DFT results

formula & space group & case & functional & remark & result \\
\hline
gas-phase ion-pair dissociation e⁻ + CF$_3$I → CF$_3$⁺ + I⁻ + e⁻ & - & - & r2SCAN-D4//ωB97X-D3(BJ) & not checked against measurements & thermochemical threshold energy at 0 K 8.30 eV \\
Ir$_3$La & R$\bar{3}$m & r²SCAN geometry & LAK + Boltzmann transport with a constant mean free path & the same calculation in r2SCAN missed its lab check & apparent carrier density from the size of the mean Hall coefficient at 295 K 3.35 ×10²² cm⁻³; Hall mobility at 295 K per nm of mean free path 1.07 cm²/(V s) \\
a-Ga-Zn-O (cation ratio Ga:Zn = 1:1) & - & O atom (bonded to 1 Ga and 2 Zn; 2.89 Å from the defect) at interstitial H (charge -1; as H on metal; nearest metals Ga at 1.6 Å, Zn at 2.4 Å, Ga at 3.0 Å, Ga at 3.2 Å and Zn at 3.3 Å) & LAK on r2SCAN geometries & such values missed their lab check; a learned potential made the glass; usually not the lowest form at this charge & quadrupole coupling C_Q of ¹⁷O 2.33 MHz \\
gas-phase dissociative ionization e⁻ + In(CH2tBu)Cl2 → In(CH2tBu)Cl + Cl⁺ + 2 e⁻ & - & - & B2GP-PLYP-D3(BJ)//ωB97X-D3(BJ) & not checked against measurements & thermochemical threshold energy at 0 K 16.78 eV \\
CaPt5 & P6/mmm & r2SCAN structure & LAK & - & ballistic conductance per area (across the (0001) plane) 0.719 ×10¹⁵ S/m²; ballistic conductance per area (across the (10-10) plane) 0.507 ×10¹⁵ S/m²; ballistic conductance per area (across the (11-20) plane) 0.519 ×10¹⁵ S/m²; ballistic conductance per area (across the (10-11) plane) 0.701 ×10¹⁵ S/m² \\
isolated neutral Se–Mo atom pair & - & energies in the center-of-mass system, classical scattering by the repulsive branch of the lowest state identified & scalar-relativistic CCSD(T) & not checked against measurements; less sure, as one determinant describes the pair poorly & momentum-transfer cross section (at 100 eV) 4.60 Å²; momentum-transfer cross section (at 300 eV) 2.88 Å²; momentum-transfer cross section (at 1000 eV) 1.53 Å²; momentum-transfer cross section (at 3000 eV) 0.816 Å² \\
WF6 adsorbed on fluorinated α-Al2O3(0001), with 15.3 bridging F per nm² & - & coverage 0.73 per nm², intact & r2SCAN+rVV10 & - & net Bader charge on the adsorbate 0.00 e; vacuum level shift on adsorption -0.01 eV \\
the reaction IrF6* + H* → IrF5* + HF* on Ir(111) & - & - & harmonic transition-state theory on optB88-vdW//rev-vdW-DF2 & the same calculation in rev-vdW-DF2 missed its lab check on barriers; the saddle is only one stage's, and another may be higher; DFT didn't follow the whole path & log10 of the forward rate constant in s⁻¹ (200 °C, per site at unit coverages) 3.1; log10 of the forward rate constant in s⁻¹ (300 °C, per site at unit coverages) 4.7; log10 of the forward rate constant in s⁻¹ (400 °C, per site at unit coverages) 5.9; log10 of the backward rate constant in s⁻¹ (300 °C, per site at unit coverages) -1.8 \\
alpha-quartz SiO2 & P3221 & C on O's site next to Sn on Si's site, charge -1, spin 1/2, about C1 symmetry, nucleus: O with 1 Si at 1.58 Å and 1 Sn at 1.96 Å, 3.31 Å from the atom with the most spin & r2SCAN on HSE06 geometries & - & quadrupole coupling eQVzz/h of ¹⁷O -4.53 MHz; net spin on the atom (in its Voronoi cell) 0.014 electrons \\
an isolated pair of neutral Zn and Os atoms & - & lowest electronic state found, relative to the separate atoms & scalar-relativistic PBE0 & not checked against measurements & interaction energy (0.35 Å apart) 7950.1 eV; interaction energy (0.4 Å apart) 5381.3 eV; interaction energy (0.45 Å apart) 3775.2 eV; interaction energy (0.5 Å apart) 2714.0 eV; interaction energy (0.6 Å apart) 1434.6 eV; interaction energy (0.7 Å apart) 779.1 eV \\
Si0.5Ge0.5(100)-(2×1), with one H on each dimer atom & - & etch step (*Ge)(*GeH)(*Si)Si(OH) + H2O(g) → (*GeH)(*Si)Si(OH)2 + *GeH (H2O breaking the Si-Ge back bond), at the Si that starts bonded to O at 1.66, Si at 2.36, Ge at 2.40 and Ge at 2.47 Å, whose 2.40 Å bond breaks, 1.22 nm² cell & transition-state theory on rev-vdW-DF2//r2SCAN+rVV10 & r2SCAN+rVV10 missed its lab check on barriers; one random arrangement of the alloy & log10 of the rate of crossing the barrier in s⁻¹ (from the gas at 1 Torr, per free site, 25 °C) -14.3; log10 of the rate of crossing the barrier in s⁻¹ (from the gas at 1 Torr, per free site, 250 °C) -7.5; log10 of the rate of crossing the barrier in s⁻¹ (from the gas at 1 Torr, per free site, 600 °C) -3.8; log10 of the rate constant of crossing the barrier in s⁻¹ (from the adsorbed state, 25 °C) -11.9; log10 of the rate constant of crossing the barrier in s⁻¹ (from the adsorbed state, 250 °C) -2.1; log10 of the rate constant of crossing the barrier in s⁻¹ (from the adsorbed state, 600 °C) 3.1 \\
a 2-atom Ni cluster on θ-TaN(0001), with a full layer of NH in the places of the next N & - & lowest heaped or upright form & DFT-PBEsol & an idealized termination & shortest Ni-Ni distance within the cluster 2.12 Å; shortest distance to a surface N atom 1.98 Å; net Bader charge on the cluster 0.21 e; net Hirshfeld spin moment on the cluster 2.3 μB; adhesion energy against the free cluster frozen in this shape (positive if bound) 2.45 eV \\
Ag adatom on porous free-standing graphene lacking one six-atom ring, with 6 in-plane N atoms taking the place of the rim atoms & - & - & rev-vdW-DF2 on r2SCAN+rVV10 geometries & the same calculation in r2SCAN+rVV10 missed its lab check & binding energy (at its deepest site, against the free atom, positive if bound) 2.96 eV; energy relative to an adatom on the pristine sheet (at its deepest site) -2.80 eV \\
gaseous CH3CH2CH2CH2CH3 & - & 10 Pa in 100 Pa of N2 & unimolecular rate theory on ωB97M-V//PBE0-D3(BJ) & this method missed its lab check on main-group rates; faster routes may be missing & log10 of an upper bound on the total one-step unimolecular decomposition rate in s⁻¹ (100 °C) -30.4; log10 of an upper bound on the total one-step unimolecular decomposition rate in s⁻¹ (200 °C) -19.5; log10 of an upper bound on the total one-step unimolecular decomposition rate in s⁻¹ (300 °C) -12.4; log10 of an upper bound on the total one-step unimolecular decomposition rate in s⁻¹ (400 °C) -7.4; temperature at which an upper bound on the total one-step unimolecular decomposition rate reaches 0.01 s⁻¹ 560 °C \\
reaction Al(iPr-amd)I* → Al(iPr-amd)* + I* on Al/Co-terminated CoAl(110) & - & iPr-amd: N,N'-diisopropylacetamidinate & harmonic transition-state theory on RPBE//rev-vdW-DF2 & a bond is so stretched that an adsorbate may be little more than its pieces & log10 of the forward rate constant in s⁻¹ (200 °C) 7.6; log10 of the forward rate constant in s⁻¹ (300 °C) 8.5; log10 of the forward rate constant in s⁻¹ (400 °C) 9.1 \\
the reaction Rh(acac)(CO)2* → Rh(CH3C(O)CHC(CH2)O)(CO)2* + H* on Rh(111) precovered with 5.7 NH per nm² & - & 1.57 nm² cell, acac: acetylacetonate & optB88-vdW//rev-vdW-DF2 & the same calculation in rev-vdW-DF2 missed its lab check on clean surfaces' barriers; the barrier may be too high, as the path starts above the reactants' lowest state & activation barrier from the adsorbed reactant 0.92 eV; energy of the transition state relative to the gas-phase reactant -1.61 eV; energy of the transition state less that on the clean surface, both relative to the gas 1.23 eV \\
copper (Cu) & Fm$\bar{3}$m & Al-F complex formed by replacing two Cu atoms with one Al and one F, supercell of 108 sites, relaxed pair distance 4.35 Å, unrelaxed 4.37 Å, 1 shared host neighbour & RPBE on rescaled r2SCAN geometries & the same calculation in r2SCAN missed its lab check on indium's pairs in Cu and Ag & binding energy (positive if they attract) 0.009 eV \\
aqueous Ge-H bond breaking on germanium (GeH(GeH$_3$)$_2$-H cluster) with HF as the etching species & - & 6 additional explicit water molecules, 1 M etchant, direct pathway without adduct formation & ωB97M-V/SMD//B3LYP-D4 & this method missed its lab check; the change with temperature is unreliable; ωB97M-V's barriers for Ge and SiGe are far above those from measured etch rates & Gibbs energy barrier at 80 °C (largest rise from the reactants or any minimum reached first) 147.0 kJ/mol; log10 of the Eyring rate per bond in s⁻¹ (80 °C, 1 mol/L of etchant) -8.9 \\
amorphous InGaZnO4 & - & O atom (bonded to 1 In, 1 Ga and 1 Zn; 2.98 Å from the defect) at an O vacancy holding one H (charge -1; as H on metal; the missing O was bonded to 1 In, 2 Ga and 1 Zn; nearest metals Ga at 2.0 Å, Zn at 2.0 Å, Ga at 2.2 Å, In at 2.4 Å and Zn at 3.3 Å) & LAK on r2SCAN geometries & such values missed their lab check; a learned potential made the glass; it may ionize in a larger cell; metals trap two of the electrons, and in HSE06 such forms are almost never as stable as charge +1 & quadrupole coupling C_Q of ¹⁷O 4.15 MHz \\
reaction Al(iPr-amd)(C2H5)2* → Al(iPr-amd)(C2H5)* + C2H5* on Al/Ni-terminated NiAl(110) & - & iPr-amd: N,N'-diisopropylacetamidinate & RPBE//rev-vdW-DF2 & the reactant is unbound in this method, so this means little & activation barrier from the adsorbed reactant 1.27 eV \\
dissociation of PH(OH)⁺ into PH⁺ and OH in the gas phase & - & - & ωB97M-V//ωB97X-D3(BJ) & not checked against measurements & dissociation energy at 0 K 5.63 eV \\
platinum silicide (PtSi) & Pnma & free-standing wire, 0.46 nm across and running along [010],, 4 atoms per unit cell, composition Pt$_2$Si$_2$ & PBEsol on rescaled r2SCAN geometries & the relaxation wasn't fully converged; functionals differ widely on its moments; its moments gain little, and may vanish with more k-points; another spin state competes & density of states at the Fermi level 1.70 states/(eV atom) \\
perovskite-type SrTiO$_3$ in which barium replaces 3 of the strontium atoms in 4 formula units & - & most stable configuration found, fully relaxed, Pm symmetry, pseudocubic a ≤ b ≤ c, clamped single-domain values at 0 K & DFT-PBEsol & the same calculation in r2SCAN+rVV10 missed its lab check; a lower form of the perovskite cell exists; seems to include a switch that may be irreversible; the cell is polar, so this may be a frozen ferroelectric's response; omits the quantum motion that keeps real SrTiO3 non-polar & permittivity between fields of ±1 MV/cm (along a) 270; polarization induced by 1 MV/cm (along a, in the stiffer sense) 5.81 μC/cm²; energy density stored at 1 MV/cm (along a, in the stiffer sense) 2.65 J/cm³; polarization induced by 1 MV/cm (along a, in the softer sense) 41.85 μC/cm²; energy density stored at 1 MV/cm (along a, in the softer sense) 3.84 J/cm³ \\
Mo(NH)I$_4$ bound to the (001) face of β-Mo$_2$N terminated by both molybdenum and nitrogen & - & - & rev-vdW-DF2 & this method missed its lab check; a pose with a barely broken bond is lower; close to its periodic image, so may depend on the cell's size; some starts fell apart, so it may be short-lived & formation energy (against Mo(s), HI(g), NH3(g) and H2(g)) -7.53 eV \\
Rh-for-Pd substitution in suspended single-layer penta-PdSe$_2$ & - & - & DFT-HSE06 & such values missed their lab check & transition level above valence band (0/-1) 1.56 eV; transition level below conduction band (0/-1) 0.65 eV; transition level relative to the vacuum level (0/-1) -4.42 eV \\
gaseous Ru(OH)4⁻ & - & quartet, anion of: tetrahydroxoruthenium & ωB97X-D3(BJ) & - & zero-point energy 1.434 eV \\
isolated Al atom dissolved in low-density a-SiO$_2$ & - & charge state 0, averaged over the lowest-energy site in each cell & r2SCAN+rVV10 on r2SCAN geometries & not checked against measurements; the glass is a bond-switching model & solution energy (against bulk Al) 1.82 eV; solution energy (against a free Al atom) -1.92 eV \\
a Si vacancy near the interface of SiO2 on Si(001) (model 3) & - & 0.6 Å into the Si from interface 2, at a site bonded to 2 O + 2 Si & TASK & one site in one model; a metastable level in HSE06; includes a wider rearrangement of the stack; not converged with the cell's size; the same calculation in HSE06 missed its lab check & transition level above valence band of Si (-1/-2) 0.88 eV \\
gaseous ZrHCl3⁻ & - & doublet, anion of: trichlorohydridozirconium & ωB97X-D3(BJ) & - & Zr-H distance 1.882 Å; shortest Zr-Cl distance (center to ligand) 2.427 Å; longest Zr-Cl distance (center to ligand) 2.439 Å; smallest Cl-Zr-Cl angle 105 degrees; largest Cl-Zr-Cl angle 131 degrees; smallest Cl-Zr-H angle 97 degrees \\
Ge–H bond cleavage in the germanium cluster model GeH(GeH$_3$)$_2$-H by OH⁻ in aqueous solution & - & 3 additional explicit water molecules, 1 M etchant, direct pathway without adduct formation & r2SCAN-D4/SMD//B3LYP-D4 & this method missed its lab check; rough, as its top isn't a saddle; ωB97M-V's barriers for Ge and SiGe are far above those from measured etch rates & Gibbs energy barrier at 25 °C (largest rise from the reactants or any minimum reached first) 124.5 kJ/mol; log10 of the Eyring rate per bond in s⁻¹ (25 °C, 1 mol/L of etchant) -9.0 \\
gas-phase dissociative ionization e⁻ + PtCp(OH) → Pt(OH)⁺ + Cp + 2 e⁻ & - & - & PBE0-D3(BJ)//ωB97X-D3(BJ) & not checked against measurements & thermochemical threshold energy at 0 K 12.53 eV \\
Ga$_2$Rh$_3$La & P6/mmm & r²SCAN geometry & HSE06 + Boltzmann transport with a constant mean free path & not checked against measurements & transverse orbital magnetoresistance Δρ/ρ (averaged over three axes, with field times mean free path at 100 T nm) 1.2 %; transverse orbital magnetoresistance Δρ/ρ (averaged over three axes, with field times mean free path at 1000 T nm) 28 %; longitudinal orbital magnetoresistance Δρ/ρ (averaged over three axes, with field times mean free path at 100 T nm) 0.64 %; longitudinal orbital magnetoresistance Δρ/ρ (averaged over three axes, with field times mean free path at 1000 T nm) 10 % \\